the reaction SiH3Cl* → SiH3* + Cl* on Si-terminated TaSi2(10-12) precovered with 7.9 CH3O per nm², 1.53 nm² cell by harmonic transition-state theory on rev-vdW-DF2 (remark: this method missed its lab check on clean surfaces' barriers; the surface itself rearranges; an adsorbed state may be short-lived; it may split as it lands; the layer has a lower arrangement that the search missed; the search may have missed a lower arrangement of the layer; may include a further rebuilding of the surface; no saddle, and the path may rise further) -> lg(k_fwd/s⁻¹) at 200 °C 8.9, lg(k_fwd/s⁻¹) at 300 °C 9.6, lg(k_fwd/s⁻¹) at 400 °C 10.1
Zn_Al point defect close to the interface of amorphous Al2O3 on amorphous In3GaZn2O8, site in the amorphous Al2O3 film, 1.3 Å off interface 1, CN = 4 (O) by HSE06 (remark: one site in one model; includes a wider rearrangement of the stack; involves a charge at which the stack's own anions bond to each other; this method missed its lab check; includes rebonding) -> mass-weighted distortion ΔQ (+1/-1) 15.9 amu^½ Å
gas-phase ligand exchange CoCp2 + Al(CH3)3 → Co(CH3)Cp + Al(CH3)2Cp by PW6B95-D3(BJ)//ωB97X-D3(BJ) (remark: not checked against measurements; spin-contaminated) -> ΔH≠ at T = 298 K, doublet spin surface, step 1 of 2, relative to separated reactants 57.2 kJ/mol
Ga_Sn in free-standing puckered monolayer SnSe by dielectric-dependent range-separated hybrid r2SCAN -> most positive stable charge state 1 e, most negative thermodynamically stable charge -1 e